DFT results

compound & space group & method & remark & ε(0) & experiment \\
\hline
RbAg$_{2}$I$_{3}$ & Cmcm, No. 63 & PBEsol & - & 8.9 & - \\
NaLi3F4 & Pm-3m & PBE & doubtful & 45.8 & - \\
AlVC$_{2}$ & P6$_{3}$mc, No. 186 & PBEsol & doubtful & 30.5 & - \\
HfO2 & P42/nmc & PBEsol & - & 62.6 & HfO2 (phase not stated): static permittivity 25 (gate dielectric) \\
GeSiN$_{2}$O & Cm, No. 8 & PBE & - & 6.9 & - \\
Mg2SnSiN4 & I-4 & PBE & - & 9.6 & - \\
Li$_{3}$AlGa$_{2}$O$_{6}$ & C2/m, No. 12 & PBEsol & - & 14.4 & - \\
CaMg2N2 & P-3m1 & r²SCAN & - & 15.6 & - \\
MgAs$_{2}$O$_{6}$ & C2/m, No. 12 & PBEsol & - & 16.0 & - \\
CeSiO4 & I41/amd & PBE & - & 23.9 & - \\
B3 beryllium selenide & - & PBEsol & - & 7.7 & - \\
ZrSnGeSiO$_{8}$ & Pm, No. 6 & PBEsol & - & 18.2 & - \\
sulvanite Cu3VS4 & P-43m & PBE & - & 7.4 & - \\
wurtzite ZnO & P63mc & PBE & doubtful & 10.8 & static permittivity 8.33 \\
ordered MgSi$_{0.5}$Ge$_{0.5}$O$_{3}$ & R3, No. 146 & LDA & - & 9.6 & - \\
ScIn2AlN4 & P2/m & PBEsol & - & 41.9 & - \\
CaCd3F8 & Pm-3m & PBE & - & 9.6 & - \\
ordered BaSe$_{0.5}$S$_{1.5}$ & P1, No. 1 & PBE & - & 11.4 & - \\
Ca$_{3}$Ag$_{3}$P$_{2}$As & P$\bar{6}$2m, No. 189 & PBEsol & doubtful & 31.4 & - \\
HfSnSi$_{2}$O$_{8}$ & I$\bar{4}$m2, No. 119 & PBEsol & - & 11.8 & - \\
rhombohedral perovskite barium metatitanate & - & LDA & - & 82.1 & static permittivity 500 (trigonal perovskite, 173 to 203 K, approximate, below 100 MHz) \\
antifluorite disodium selenide & Fm$\bar{3}$m, No. 225 & LDA & - & 6.9 & - \\
zinc silicon nitride & R$\bar{3}$m, No. 166 & PBEsol & - & 42.2 & - \\
zinc metasilicate & R3c, No. 161 & PBEsol & - & 24.2 & - \\
lithium tetrathiophosphate & I$\bar{4}$2m, No. 121 & LDA & - & 6.8 & - \\
Sc2InGaO6 & R3 & r²SCAN & - & 16.4 & - \\
GaAlO3 & R32 & PBEsol & - & 12.7 & - \\
SnSi$_{2}$N$_{4}$ & P2$_{1}$/m, No. 11 & PBEsol & - & 10.4 & - \\
ScBiAl$_{2}$O$_{6}$ & R3, No. 146 & PBEsol & - & 27.9 & - \\
B1 rubidium fluoride & - & PBEsol & - & 6.9 & static permittivity 6.5 (NaCl structure, 300 K, 500 Hz to 20 MHz) \\
hafnium germanate & Cmmm, No. 65 & PBEsol & - & 20.3 & - \\
ScInO$_{3}$ & R3c, No. 161 & LDA & - & 15.6 & - \\